{"compound": "amorphous Ga-Zn-O with Ga:Zn = 5:1", "system": "O atom (of a hydroxyl; neighbours Ga at 1.84 Å (which has 4 O), Ga at 1.95 Å (5 O); H at 0.977 Å; 0.98 Å from the defect) at interstitial H (charge +1; as a hydroxyl; nearest metals Ga at 2.4 Å, Ga at 2.4 Å, Ga at 2.8 Å, Zn at 2.9 Å and Ga at 3.0 Å), 1 eV broadening, energy scale calibrated to ZnO's measured peak", "method": "r²SCAN with a full core hole", "remark": "such values missed their lab check; a learned potential made the glass", "onset of the O K-edge absorption (where the cross-section reaches 0.25 Mb) [eV]": 534.45, "centroid of the O K-edge absorption (over 528 to 548 eV) [eV]": 539.79, "peak energy of the O K-edge absorption (1st of 2 peaks) [eV]": 536.4, "peak energy of the O K-edge absorption (2nd of 2 peaks) [eV]": 542.0}
{"compound": "amorphous InGaZnO4 cooled from the melt at 3 K/ps", "system": "O atom (neighbours Ga at 1.96 Å (which has 5 O), In at 2.16 Å (6 O), In at 2.21 Å (6 O), In at 2.26 Å (5 O)), defect-free, quenched sample 6, 1 eV broadening, energy scale calibrated to ZnO's measured peak", "method": "LAK with a full core hole on r²SCAN geometries", "remark": "such values missed their lab check; a learned potential made the glass", "onset of the O K-edge absorption (where the cross-section reaches 0.25 Mb) [eV]": 532.06, "centroid of the O K-edge absorption (over 528 to 548 eV) [eV]": 538.46, "peak energy of the O K-edge absorption (1st of 3 peaks) [eV]": 533.8, "peak energy of the O K-edge absorption (2nd of 3 peaks) [eV]": 537.2, "peak energy of the O K-edge absorption (3rd of 3 peaks) [eV]": 539.4}
{"compound": "amorphous In-Zn-O with In:Zn = 2:1", "system": "O atom (neighbours In at 2.00 Å (which has 4 O), In at 2.08 Å (5 O), In at 2.11 Å (5 O)), defect-free, quenched sample 7, 1 eV broadening, energy scale calibrated to ZnO's measured peak", "method": "r²SCAN with half a core hole", "remark": "such values missed their lab check; a learned potential made the glass", "onset of the O K-edge absorption (where the cross-section reaches 0.25 Mb) [eV]": 530.74, "centroid of the O K-edge absorption (over 528 to 548 eV) [eV]": 538.47, "peak energy of the O K-edge absorption (1st of 3 peaks) [eV]": 532.2, "peak energy of the O K-edge absorption (2nd of 3 peaks) [eV]": 536.7, "peak energy of the O K-edge absorption (3rd of 3 peaks) [eV]": 544.4}
{"compound": "amorphous In-Ga-O with In:Ga = 1:5", "system": "O atom (neighbours Ga at 1.84 Å (which has 4 O), In at 2.13 Å (5 O), In at 2.18 Å (6 O); 2.51 Å from the defect) at an O vacancy (charge 0; the missing O was bonded to 1 In and 2 Ga; nearest metals Ga at 1.5 Å, Ga at 1.7 Å, In at 2.2 Å, Ga at 3.5 Å and Ga at 3.6 Å), 1 eV broadening, energy scale calibrated to ZnO's measured peak", "method": "LAK with a full core hole on r²SCAN geometries", "remark": "such values missed their lab check; a learned potential made the glass", "onset of the O K-edge absorption (where the cross-section reaches 0.25 Mb) [eV]": 531.81, "centroid of the O K-edge absorption (over 528 to 548 eV) [eV]": 538.15, "peak energy of the O K-edge absorption (1st of 3 peaks) [eV]": 533.6, "peak energy of the O K-edge absorption (2nd of 3 peaks) [eV]": 535.6, "peak energy of the O K-edge absorption (3rd of 3 peaks) [eV]": 539.4}